Simulation summary

We ran BEEF-vdW on rev-vdW-DF2 geometries on an ordered monolayer of the phosphonic acid C8H19O3P (R-PO(OH)2 → RPO3H* + H*, R = octyl, H* on a surface anion) on bare rutile SnO2(110) (grafting density 3.11 molecules/nm², 2 per simulation cell) (remark: this kind of calculation missed its lab check; sensitive to the slab's thickness; such changes were mostly too negative; a proton has passed between the heads, so the equation gives their average form) and found that its ΔWF upon coating (vacuum-level offset, band bending not included) is -1.31 eV.